DFT results

hexagonal niobium diboride (+1.2% biaxial strain in the (0001) plane) was studied in optB88-vdW (remark: without LO-TO splitting), where its maximum zone-center phonon frequency (no LO-TO splitting) equals 716 1/cm.

Within PET-OMat-S (machine-learned potential), TaHfC2 (P4/mmm) (remark: without LO-TO splitting) is found to have a maximum zone-center phonon frequency (no LO-TO splitting) of 625 1/cm.

Within DFT-PBEsol, PtS (P42/mmc) (remark: without LO-TO splitting) is found to have a maximum zone-center phonon frequency (no LO-TO splitting) of 477 1/cm.

Within DFT (LDA), Al2NiCo (P4/mmm, #123) (+2.4% biaxial strain in the (100) plane) (remark: without LO-TO splitting) is found to have a maximum zone-center phonon frequency (no LO-TO splitting) of 373 1/cm.